aqueous conversion of [Sr(C2H4NO2)(OH)(H2O)6] (distorted dodecahedral, singlet, ligand bound by 1 carboxyl O) to [Sr(C2H4NO2)(OH)(H2O)4] (capped octahedral, singlet, ligand bound by 1 amine N and 1 carboxyl O), balanced by liquid water; ligand, in any protonation state: glycinate by r2SCAN-D4/SMD//B3LYP-D4 with no outer waters (remark: not checked against measurements) -> Gibbs energy change under standard-state conditions at 25 °C 8.9 kJ mol⁻¹
aqueous conversion of [La(C4H5O6)(H2O)7]²⁺ (square antiprismatic, singlet, ligand bound by 1 carboxyl O, protonated at alcohol O ×2 and carboxyl O) to [La(C4H5O6)(H2O)5]²⁺ (square antiprismatic, singlet, ligand bound by 2 alcohol OH and 1 carboxyl O, protonated at carboxyl O and coordinated alcohol O ×2), balanced by liquid water; ligand, in any protonation state: L-tartrate by PBE0-D3(BJ)/SMD//B3LYP-D4 with no outer waters (remark: not checked against measurements) -> Gibbs energy change under standard-state conditions at 25 °C -0.1 kJ mol⁻¹
aqueous conversion of [BaBr(H2O)7]⁺ (distorted dodecahedral, singlet) to [BaBr(H2O)6]⁺ (pentagonal bipyramidal, singlet), water gained or lost referenced to the liquid by LC-ωPBE-D3(BJ)/SMD//B3LYP-D4 with no outer waters (remark: not checked against measurements) -> Gibbs energy change under standard-state conditions at 25 °C 4.1 kJ mol⁻¹
aqueous conversion of [Mo(C2H5O7P2)(OH)(H2O)3]⁻ (octahedral, quartet, ligand bound by 2 phosphoryl O, protonated at alcohol O and phosphoryl O) to [Mo(C2H4O7P2)(H2O)3]⁻ (octahedral, quartet, ligand bound by 1 alcohol O and 2 phosphoryl O, protonated at phosphoryl O), balanced by liquid water; ligand, in any protonation state: 1-hydroxyethane-1,1-diphosphonate by PBE0-D3(BJ)/SMD//B3LYP-D4 with no outer waters (remark: not checked against measurements) -> Gibbs energy change under standard-state conditions at 25 °C 6.9 kJ mol⁻¹
aqueous conversion of [Zr(C2H5O2)(OH)(H2O)5]²⁺ (distorted capped octahedral, singlet, ligand bound by 1 alcohol O, protonated at alcohol O) to [Zr(C2H5O2)(OH)(H2O)4]²⁺ (octahedral, singlet, ligand bound by 1 alcohol O, protonated at alcohol O), balanced by liquid water; ligand, in any protonation state: ethylene glycol by ωB97M-V/SMD//B3LYP-D4 with no outer waters (remark: not checked against measurements) -> Gibbs energy change under standard-state conditions at 25 °C -1.6 kJ mol⁻¹
aqueous conversion of [Ce(C7H3NO4)(H2O)6]⁺ (capped square antiprismatic, doublet, ligand bound by 2 carboxyl O and 1 ring N) to [Ce(C7H3NO4)(H2O)5]⁺ (dodecahedral, doublet, ligand bound by 2 carboxyl O and 1 ring N), balanced by liquid water; ligand, in any protonation state: dipicolinate by r2SCAN-D4/SMD//B3LYP-D4 with no outer waters (remark: not checked against measurements; Ce's f orbital was held fixed, which can move it by several kJ/mol) -> Gibbs energy change under standard-state conditions at 25 °C 6.4 kJ mol⁻¹
aqueous conversion of [Ru(C3H2O4)(OH)(H2O)4]⁻ (octahedral, singlet, ligand bound by 1 carboxyl O) to [Ru(C3H2O4)(OH)(H2O)3]⁻ (octahedral, singlet, ligand bound by 2 carboxyl O), balanced by liquid water; ligand, in any protonation state: malonate by r2SCAN-D4/SMD//B3LYP-D4 with no outer waters (remark: not checked against measurements) -> Gibbs energy change under standard-state conditions at 25 °C -15.9 kJ mol⁻¹
aqueous conversion of [Sb(C2H4NO2)2(OH)(H2O)] (distorted pentagonal pyramidal, singlet, ligand bound by 2 amine N and 2 carboxyl O) to [Sb(C2H4NO2)2(OH)] (seesaw, singlet, ligand bound by 2 amine N and 1 carboxyl O), balanced by liquid water; ligand, in any protonation state: glycinate by PBE0-D3(BJ)/SMD//B3LYP-D4 with no outer waters (remark: not checked against measurements) -> Gibbs energy change under standard-state conditions at 25 °C -6.0 kJ mol⁻¹
the aqueous conversion of [Ba(C6H4O2)(H2O)6] (distorted dodecahedral, singlet, ligand bound by 2 phenolic O) to [Ba(C6H4O2)(H2O)5] (capped trigonal prismatic, singlet, ligand bound by 2 phenolic O), balanced by liquid water; ligand, in any protonation state: catecholate by PBE0-D3(BJ)/SMD//B3LYP-D4 with no outer waters (remark: not checked against measurements) -> Gibbs energy change under standard-state conditions at 25 °C -5.4 kJ mol⁻¹
the aqueous conversion of [Cd(C6H5O2)(H2O)4]⁺ (distorted octahedral, singlet, ligand bound by 1 phenolic O and 1 phenolic OH, protonated at coordinated phenolic O) to [Cd(C6H5O2)(H2O)3]⁺ (trigonal bipyramidal, singlet, ligand bound by 1 phenolic O and 1 phenolic OH, protonated at coordinated phenolic O), balanced by liquid water; ligand, in any protonation state: catecholate by LC-ωPBE-D3(BJ)/SMD//B3LYP-D4 with no outer waters (remark: not checked against measurements) -> Gibbs energy change under standard-state conditions at 25 °C 4.7 kJ mol⁻¹
aqueous conversion of [Zn(C10H8N2)(H2O)4]²⁺ (octahedral, singlet, ligand bound by 2 ring N) to [Zn(C10H8N2)(H2O)3]²⁺ (trigonal bipyramidal, singlet, ligand bound by 2 ring N), balanced by liquid water; ligand, in any protonation state: 2,2′-bipyridine by r2SCAN-D4/SMD//B3LYP-D4 with no outer waters (remark: not checked against measurements) -> Gibbs energy change under standard-state conditions at 25 °C 8.6 kJ mol⁻¹
the aqueous conversion of [Sn(C3H4N2)2(H2O)3]²⁺ (roughly square pyramidal, singlet, ligand bound by 2 ring N, protonated at ring N ×2) to [Sn(C3H4N2)2(H2O)]²⁺ (trigonal pyramidal, singlet, ligand bound by 2 ring N, protonated at ring N ×2), balanced by liquid water; ligand, in any protonation state: pyrazole by ωB97M-V/SMD//B3LYP-D4 with no outer waters (remark: not checked against measurements) -> Gibbs energy change under standard-state conditions at 25 °C 1.3 kJ mol⁻¹
the aqueous conversion of [Bi(C3H4N2)2(H2O)6]³⁺ (square antiprismatic, singlet, ligand bound by 2 ring N, protonated at ring N ×2) to [Bi(C3H4N2)2(H2O)5]³⁺ (pentagonal bipyramidal, singlet, ligand bound by 2 ring N, protonated at ring N ×2), balanced by liquid water; ligand, in any protonation state: pyrazole by ωB97M-V/SMD//B3LYP-D4 with 12 explicit outer waters and a learned potential's vibrations (remark: not checked against measurements; unsure by about 10 kJ/mol) -> Gibbs energy change under standard-state conditions at 25 °C 27.0 kJ mol⁻¹
aqueous conversion of [Cu(C2H2N3)(C2H3N3)(H2O)3]⁺ (square pyramidal, doublet, ligand bound by 2 ring N, protonated at ring N) to [Cu(C2H3N3)2(OH)(H2O)]⁺ (square planar, doublet, ligand bound by 2 ring N, protonated at ring N ×2), balanced by liquid water; ligand, in any protonation state: 1,2,4-triazole by LC-ωPBE-D3(BJ)/SMD//B3LYP-D4 with no outer waters (remark: not checked against measurements) -> Gibbs energy change under standard-state conditions at 25 °C 15.6 kJ mol⁻¹
aqueous conversion of [La(SO4)2(H2O)7]⁻ (capped square antiprismatic, singlet, ligand bound by 2 sulfuryl O) to [La(SO4)2(H2O)5]⁻ (capped trigonal prismatic, singlet, ligand bound by 2 sulfuryl O), balanced by liquid water; ligand, in any protonation state: sulfate by LC-ωPBE-D3(BJ)/SMD//B3LYP-D4 with no outer waters (remark: not checked against measurements) -> Gibbs energy change under standard-state conditions at 25 °C -13.0 kJ mol⁻¹
the aqueous conversion of [Hf(C7H4O3)(H2O)6]²⁺ (square antiprismatic, singlet, ligand bound by 1 carboxyl O and 1 phenolic O) to [Hf(C7H5O3)(OH)(H2O)5]²⁺ (dodecahedral, singlet, ligand bound by 2 carboxyl O, protonated at phenolic O), balanced by liquid water; ligand, in any protonation state: salicylate by LC-ωPBE-D3(BJ)/SMD//B3LYP-D4 with no outer waters (remark: not checked against measurements) -> Gibbs energy change under standard-state conditions at 25 °C 1.2 kJ mol⁻¹
aqueous conversion of [Bi(C4H3O6)(H2O)3] (roughly octahedral, singlet, ligand bound by 1 alcohol O and 2 carboxyl O, protonated at alcohol O) to [Bi(C4H3O6)(H2O)2] (square pyramidal, singlet, ligand bound by 1 alcohol O and 2 carboxyl O, protonated at alcohol O), balanced by liquid water; ligand, in any protonation state: L-tartrate by r2SCAN-D4/SMD//B3LYP-D4 with no outer waters (remark: not checked against measurements) -> Gibbs energy change under standard-state conditions at 25 °C -3.1 kJ mol⁻¹
aqueous conversion of [Ce(P2O7)(H2O)6]⁻ (square antiprismatic, doublet, ligand bound by 2 phosphoryl O) to [Ce(P2O7)(H2O)5]⁻ (dodecahedral, doublet, ligand bound by 3 phosphoryl O), balanced by liquid water; ligand, in any protonation state: pyrophosphate by ωB97M-V/SMD//B3LYP-D4 with no outer waters (remark: not checked against measurements) -> Gibbs energy change under standard-state conditions at 25 °C 10.9 kJ mol⁻¹
the aqueous conversion of [La(H2PO4)2(H2O)7]⁺ (tricapped trigonal prismatic, singlet, ligand bound by 2 phosphoryl O, protonated at phosphoryl O ×4) to [La(H2PO4)2(H2O)5]⁺ (dodecahedral, singlet, ligand bound by 3 phosphoryl O, protonated at phosphoryl O ×4), balanced by liquid water; ligand, in any protonation state: phosphate by PBE0-D3(BJ)/SMD//B3LYP-D4 with no outer waters (remark: not checked against measurements) -> Gibbs energy change under standard-state conditions at 25 °C -9.8 kJ mol⁻¹
aqueous conversion of [Cu(C8H4O4)(H2O)2]⁻ (T-shaped, singlet, ligand bound by 1 carboxyl O) to [Cu(C8H4O4)(H2O)]⁻ (linear, singlet, ligand bound by 1 carboxyl O), balanced by liquid water; ligand, in any protonation state: phthalate by r2SCAN-D4/SMD//B3LYP-D4 with no outer waters (remark: not checked against measurements) -> Gibbs energy change under standard-state conditions at 25 °C -1.6 kJ mol⁻¹
the aqueous conversion of [Bi(C6H5O2)(H2O)6]²⁺ (distorted pentagonal bipyramidal, singlet, ligand bound by 1 phenolic O, protonated at phenolic O) to [Bi(C6H5O2)(H2O)5]²⁺ (pentagonal bipyramidal, singlet, ligand bound by 1 phenolic O and 1 phenolic OH, protonated at coordinated phenolic O), balanced by liquid water; ligand, in any protonation state: catecholate by PBE0-D3(BJ)/SMD//B3LYP-D4 with no outer waters (remark: not checked against measurements) -> Gibbs energy change under standard-state conditions at 25 °C -12.0 kJ mol⁻¹
the aqueous conversion of [Hg(C3H2O4)2(H2O)2]²⁻ (trigonal bipyramidal, singlet, ligand bound by 3 carboxyl O) to [Hg(C3H2O4)2(H2O)2]²⁻ (square pyramidal, singlet, ligand bound by 3 carboxyl O), ligand, in any protonation state: malonate by ωB97M-V/SMD//B3LYP-D4 with 12 explicit outer waters and a learned potential's vibrations (remark: not checked against measurements; unsure by about 10 kJ/mol) -> Gibbs energy change under standard-state conditions at 25 °C 5.0 kJ mol⁻¹
the aqueous conversion of [YBr(H2O)7]²⁺ (square antiprismatic, singlet) to [YBr(H2O)6]²⁺ (capped octahedral, singlet), balanced by liquid water by PBE0-D3(BJ)/SMD//B3LYP-D4 with no outer waters (remark: not checked against measurements) -> Gibbs energy change under standard-state conditions at 25 °C 7.3 kJ mol⁻¹
aqueous conversion of [Co(C2H3O2)2(H2O)4]⁺ (octahedral, singlet, ligand bound by 2 carboxyl O) to [Co(C2H3O2)(C2H4O2)(OH)(H2O)3]⁺ (octahedral, quintet, ligand bound by 2 carboxyl O, protonated at carboxyl O), balanced by liquid water; ligand, in any protonation state: acetate by LC-ωPBE-D3(BJ)/SMD//B3LYP-D4 with no outer waters (remark: not checked against measurements) -> Gibbs energy change under standard-state conditions at 25 °C 37.1 kJ mol⁻¹
the aqueous conversion of [Mg(C3H2O4)(OH)(H2O)3]⁻ (octahedral, singlet, ligand bound by 2 carboxyl O) to [Mg(C3H2O4)(OH)(H2O)2]⁻ (trigonal bipyramidal, singlet, ligand bound by 2 carboxyl O), balanced by liquid water; ligand, in any protonation state: malonate by ωB97M-V/SMD//B3LYP-D4 with no outer waters (remark: not checked against measurements) -> Gibbs energy change under standard-state conditions at 25 °C -5.7 kJ mol⁻¹
aqueous conversion of [Ba(C2H6O7P2)(H2O)7] (tricapped trigonal prismatic, singlet, ligand bound by 2 phosphoryl O, protonated at alcohol O and phosphoryl O ×2) to [Ba(C2H6O7P2)(H2O)6] (capped square antiprismatic, singlet, ligand bound by 1 alcohol OH and 2 phosphoryl O, protonated at coordinated alcohol O and phosphoryl O ×2), balanced by liquid water; ligand, in any protonation state: 1-hydroxyethane-1,1-diphosphonate by r2SCAN-D4/SMD//B3LYP-D4 with no outer waters (remark: not checked against measurements) -> Gibbs energy change under standard-state conditions at 25 °C -1.7 kJ mol⁻¹
aqueous conversion of [Fe(C2H8N2)(OH)(H2O)3]⁺ (distorted octahedral, quintet, ligand bound by 2 amine N) to [Fe(C2H8N2)(OH)(H2O)]⁺ (tetrahedral, quintet, ligand bound by 2 amine N), balanced by liquid water; ligand, in any protonation state: ethylenediamine by LC-ωPBE-D3(BJ)/SMD//B3LYP-D4 with no outer waters (remark: not checked against measurements) -> Gibbs energy change under standard-state conditions at 25 °C -6.2 kJ mol⁻¹
aqueous conversion of [Cu(NH3)5(H2O)]³⁺ (octahedral, triplet) to [Cu(NH3)5]³⁺ (square pyramidal, singlet), water gained or lost referenced to the liquid by ωB97M-V/SMD//B3LYP-D4 with 12 explicit outer waters and a learned potential's vibrations (remark: not checked against measurements; unsure by about 10 kJ/mol) -> Gibbs energy change under standard-state conditions at 25 °C 6.0 kJ mol⁻¹
aqueous conversion of [Ru(C4H3O6)(OH)(H2O)2] (octahedral, triplet, ligand bound by 1 alcohol O and 2 carboxyl O, protonated at alcohol O) to [Ru(C4H4O6)(OH)2(H2O)2] (octahedral, singlet, ligand bound by 1 alcohol O and 1 carboxyl O, protonated at alcohol O and carboxyl O), balanced by liquid water; ligand, in any protonation state: L-tartrate by ωB97M-V/SMD//B3LYP-D4 with 12 explicit outer waters and a learned potential's vibrations (remark: not checked against measurements; unsure by about 10 kJ/mol) -> Gibbs energy change under standard-state conditions at 25 °C 10.0 kJ mol⁻¹
aqueous conversion of [Co(C3H4N2)(OH)(H2O)4]²⁺ (octahedral, singlet, ligand bound by 1 ring N, protonated at ring N) to [Co(C3H3N2)(H2O)5]²⁺ (octahedral, quintet, ligand bound by 1 ring N), balanced by liquid water; ligand, in any protonation state: imidazole by r2SCAN-D4/SMD//B3LYP-D4 with no outer waters (remark: not checked against measurements) -> Gibbs energy change under standard-state conditions at 25 °C 41.0 kJ mol⁻¹
the aqueous conversion of [Ce(C4H5O6)(H2O)6]³⁺ (dodecahedral, singlet, ligand bound by 1 alcohol O and 1 carboxyl O, protonated at alcohol O and carboxyl O ×2) to [Ce(C4H5O6)(H2O)7]³⁺ (tricapped trigonal prismatic, singlet, ligand bound by 1 alcohol O and 1 carboxyl O, protonated at alcohol O and carboxyl O ×2), balanced by liquid water; ligand, in any protonation state: L-tartrate by ωB97M-V/SMD//B3LYP-D4 with no outer waters (remark: not checked against measurements) -> Gibbs energy change under standard-state conditions at 25 °C -0.2 kJ mol⁻¹
the aqueous conversion of [Pd(C2H6NO)(H2O)2]⁺ (square planar, singlet, ligand bound by 1 alcohol O and 1 amine N) to [Pd(C2H7NO)(OH)(H2O)]⁺ (square planar, singlet, ligand bound by 1 alcohol OH and 1 amine N, protonated at coordinated alcohol O), balanced by liquid water; ligand, in any protonation state: ethanolamine by r2SCAN-D4/SMD//B3LYP-D4 with no outer waters (remark: not checked against measurements) -> Gibbs energy change under standard-state conditions at 25 °C 8.3 kJ mol⁻¹